ωB97M-V/SMD//B3LYP-D4 gives the Si-C bond scission of SiF3-CH2OH by water in aqueous solution (cluster model of an as-made or plasma-exposed low-k film) (+3 explicit H2O, pure H2O, associative) (remark: this method missed its lab check) an electronic complexation energy (reactant complex minus separated reactants) of -28.0 kJ/mol, an E_elec rel. to isolated reactants (TS1, Si-O formation/H transfer) of 2.3 kJ/mol, an electronic energy of INT (adduct) relative to infinitely separated reactants of -54.2 kJ/mol, an electronic energy of the second transition state relative to the separated reactants (Si-O forms, Si-C breaks and H transfer) of 84.4 kJ/mol and an electronic energy of the post-reactive complex measured from the reactants at infinite separation of -157.3 kJ/mol.
binary-encounter-Bethe (BEB) theory on G0W0 levels//ωB97X-D3(BJ) predicts that gaseous RhF(CO)3 (name: tricarbonylfluororhodium) (remark: not checked against measurements) has a peak total electron-impact ionisation cross-section of 15.8 Å² and an electron energy at the ionization cross section maximum of 94 eV.
LC-ωPBE-D3(BJ)/SMD//B3LYP-D4 with no outer waters gives the aqueous conversion of [ZnI2(H2O)2] (tetrahedral, singlet) to [ZnI2(H2O)3] (trigonal bipyramidal, singlet) (any H2O consumed or released counted as liquid water) (remark: not checked against measurements) a standard Gibbs energy change at 25 °C of 12.5 kJ/mol.
r2SCAN meta-GGA gives V impurity in HfN [Fm-3m, No. 225] (rich limits from the elemental reference phases or the onset of spontaneous vacancy formation, neglecting secondary compound phases) (remark: not checked against measurements) a Hf-rich equilibrium activation enthalpy of interstitial diffusion, with its most stable site as the zero of energy of 8.85 eV and a N-rich equilibrium activation enthalpy of interstitial diffusion, with its most stable site as the zero of energy of 9.74 eV.
BEEF-vdW on rev-vdW-DF2 geometries predicts that an ordered monolayer of the phosphonic acid C11H26NO3P (R-PO(OH)2 → RPO3H* + H*, R = 11-aminoundecyl, H* on a surface anion) on bare rutile TiO2(110) (5.23 molecules per nm², 2 per cell) (remark: not checked against measurements; sensitive to the slab's thickness; not every molecule is bonded to the surface; protons moved, so the layer isn't quite the equation's product) has an energy of reaction per attached molecule starting from the unfunctionalised substrate and the gas (negative if downhill) of -1.96 eV.
transition-state theory on rev-vdW-DF2//r2SCAN+rVV10 gives the etch step (*Ge)(*GeF)2GeF + NH3(g) → (*Ge)(*GeF)2Ge(NH2) + HF(g) (NH3 replacing F) on Ge(110) terminated with one F per outermost Ge atom (1.36 nm² supercell) (remark: r2SCAN+rVV10 missed its lab check on barriers; the products lie above the transition state) a log10 of the rate of passing over the activation barrier in s⁻¹ per available site, gas reactant at 1 Torr, 250 °C of 4.0, a log10 of the rate of passing over the activation barrier in s⁻¹ per available site, gas reactant at 1 Torr, 600 °C of 3.1, a lg(k/s⁻¹) at 25 °C, reactant already adsorbed of 2.6, a lg(k/s⁻¹) at 250 °C, reactant already adsorbed of 6.6 and a lg(k/s⁻¹) at 600 °C, reactant already adsorbed of 8.7.
r2SCAN+rVV10 predicts that the band of the skeletal bend at C bonded to three C and Hf (mixed with the skeletal bend at Hf bonded to six C and two O; skeletal bend at CH bonded to two C and Hf; the lower in wavenumber of 2 such; one mode per cell) at the reacting site after the step O-H* + Hf(MeCp)2Me(OMe) → O-Hf(MeCp)Me(OMe)* + MeCpH on (101)-oriented alpha-cristobalite SiO2 with 4.9 Q3 Si-OH surface sites per nm² (1.6 nm² surface cell) (remark: the product may have lower forms) has a proportion of the band due to the named motion of 39 %.
DD-r2SCAN predicts that a nearest-neighbor V_N–Si_Al pair in AlN (spin-polarized, total moment 1 μB at charge state +3 and 0 μB at charge state +2, not the lowest-energy structure but a metastable one at charge state +3) (remark: one charge is never the lowest (negative U); the pair isn't bound at some charges; such values missed their lab check) has a photon energy of vertical emission on electron capture at charge +3, if radiative of 4.41 eV and a Franck-Condon photoionization energy for hole release from charge +3 of 2.24 eV.
HSE06 on r2SCAN geometries predicts that an O atom (bonded to 2 Ga and 1 Zn at 1.83 to 1.99 Å) in amorphous Ga-Zn oxide (Ga:Zn = 1:1) (defect-free, quenched sample 5) (remark: such values missed their lab check; a learned potential made the glass) has a nuclear quadrupole coupling constant C_Q of ¹⁷O of 4.85 MHz.
r2SCAN meta-GGA gives a Ga atom (bonded to 4 O; 3.60 Å from the defect) at interstitial H (charge +1; as a hydroxyl; nearest metals Ga at 2.3 Å, In at 2.5 Å, In at 2.5 Å, Ga at 2.6 Å and Ga at 2.8 Å) in amorphous In-Ga-Zn oxide (In:Ga:Zn = 1:4:1) (remark: such values missed their lab check; a learned potential made the glass) a ⁷¹Ga quadrupole coupling constant (C_Q) of 11.8 MHz and an electric field gradient asymmetry parameter of 0.77.
ωB97M-V/SMD//B3LYP-D4 predicts that the aqueous cleavage of the Sn-O bond of Sn(CH3)(OH)2-OSn(OH)2CH3 (a cluster model of a tin-oxo resist) by HF with H3O⁺ (3 further explicit waters, etchant at 1 mol/L, its parts already together, a path on which the metal first binds the new group) (remark: this method missed its lab check; includes the metal's uptake of water; the metal may hold too few waters; forms with a further bridge, which can be much lower, were left out) has an electronic energy of TS2 (Sn-O bond cleavage and H transfer) relative to the separated reactants of -136.5 kJ/mol and an electronic energy of the post-reactive complex measured from the reactants at infinite separation of -159.0 kJ/mol.
rev-vdW-DF2 gives CO-precovered (7.8 nm⁻²), Si-terminated NiSi2(111) with adsorbed Si2H6 (supercell area of 1.15 nm²) (remark: this method missed its lab check on clean surfaces; the surface itself rearranges; the layer rearranges into a lower form than its reference; the layer has a lower arrangement that the search missed; the layer is metastable) an E_ads (negative if bound) of -0.49 eV and a coverage-induced change in adsorption energy from the clean surface (positive if weaker) of -0.13 eV.
HSE06 on r2SCAN geometries gives the 60 Zn atoms in a-GaZnO (Ga:Zn = 1:5) (sample 4, generated by quenching, no defect introduced) (remark: such values missed their lab check; a learned potential made the glass) a mean abs(C_Q) of Zn-67 over all sites of 23.3 MHz, an average absolute ⁶⁷Zn NQCC (C_Q) across the 4 sites bonded to 3 O atoms of 54.3 MHz, an average absolute ⁶⁷Zn NQCC (C_Q) across the 53 sites bonded to 4 O atoms of 20.9 MHz and an average absolute ⁶⁷Zn NQCC (C_Q) across the 3 sites bonded to 5 O atoms of 24.7 MHz.
r2SCAN meta-GGA predicts that one impact of a neutral 50 eV Ar atom on isolated graphene monolayer (incidence angle 55° from the surface normal, impact parameters 1.92 and 1.27 Å to two top-layer C atoms, slab at 0 K, at peak force on the projectile) (remark: not checked against measurements; one trajectory, not a mean) has an E_pot relative to the resting slab plus the isolated projectile of 10.90 eV.
PBE0-D3(BJ)//ωB97X-D3(BJ) predicts that the gas-phase protolysis MnCp2 + CH3C(O)OH → Mn(CH3C(O)O)Cp + CpH (remark: the same calculation in ωB97M-V missed its lab check on activation energies; a ground state's spin is unsure) has an activation enthalpy at 298 K (from separated reactants, sextet path) of -17.4 kJ/mol.
transition-state theory on PBEsol with r2SCAN+rVV10's prefactor gives a single Al atom adsorbed on the Cu(100) surface at a biaxial tensile strain of 1.5% (remark: not checked against measurements; the prefactor is assumed, and may be tenfold off) a k_ex per path, adatom ↔ surface atom (T = 25 °C) of 180 s⁻¹, a k_ex per path, adatom ↔ surface atom (T = 100 °C) of 23000 s⁻¹, a k_ex per path, adatom ↔ surface atom (T = 250 °C) of 6.1e+06 s⁻¹ and a k_ex per path, adatom ↔ surface atom (T = 400 °C) of 1.3e+08 s⁻¹.